DFT results

Task: estimate the DFT-PBE result for orthorhombic yttrium monoaluminate in Imma, no. 74 (-1% biaxial strain in the (001) plane).
Answer: computed smallest direct gap 4.368 eV

Q: What does LDA (VWN) give for CoPd in R-3m (at 3 GPa)?
A: The net magnetic moment is 1.1 μB/atom.
Experiment gives CoPd (Fm-3m) at ambient pressure a saturation moment per atom of 1.16 μB (extrapolated to 0 K and infinite field, magnetic induction).

Task: estimate the DFT (LDA) result for tetragonal caesium lead bromide in I4/mcm, no. 140.
Answer: computed band gap 1.7 eV

Q: What does PET-OMat-S (machine-learned potential) give for monoclinic Ti2WNiSi4 in Pm, no. 6 (+2.4% biaxial strain in the (001) plane, other dimensions held)?
A: The energy relative to the unstrained cell is 18.27 meV/atom and the mean in-plane stress, positive in tension is 8.172 GPa.

Task: estimate the DFT-PBE result for fcc iridium.
Answer: density of states within about 0.2 eV of the Fermi level 0.961 states/eV per atom, mean Fermi velocity 7.591 10⁵ m/s, shear modulus (Hill average) 224.5 GPa, Young's modulus (Hill average) 554.7 GPa, elastic constant C11 589.5 GPa and elastic constant C12 229.0 GPa
In the lab, it shows a shear modulus of 210 GPa (fcc, 293 K), a Young's modulus of 538 GPa (fcc, 298 K), a C11 of 580 GPa (fcc, 298 K) and a C12 of 242 GPa (fcc, 298 K).

Task: estimate the DFT-r2SCAN result for monoclinic Ge2SnN4 in Pm, no. 6 (remark: doubtful).
Answer: hole mass (harmonic mean over directions) 3.327 m_e

Q: What does DFT-PBE give for monoclinic In7GaAs8 in Pm, no. 6 (-1.5% biaxial strain in the (001) plane)?
A: The volume is 29 Å³/atom.

Task: estimate the DFT-PBE result for TiTaW in Imma (-1.2% uniaxial strain along [001]).
Answer: density of states within about 0.2 eV of the Fermi level 0.931 states/eV per atom

Q: What does MACE-MPA-0 (machine-learned potential) give for TiNbAl6 in C2/m (-2% biaxial strain in the (100) plane)?
A: The energy relative to the unstrained cell is 14.32 meV/atom and the mean in-plane stress, positive in tension is -7.793 GPa.

Q: What does rev-vdW-DF2 give for trigonal Ge4SSe7 in P3m1, no. 156?
A: The computed band gap is 0.0 eV.

Task: estimate the DFT (LDA) result for orthorhombic Ti2TaCo6Al3 in Pmm2, no. 25 (+1.5% biaxial strain in the (001) plane).
Answer: net magnetic moment 0.0 μB/atom

Task: estimate the MACE-MPA-0 (machine-learned potential) result for Na2TaNbO6 in Pmm2.
Answer: volume 13 Å³/atom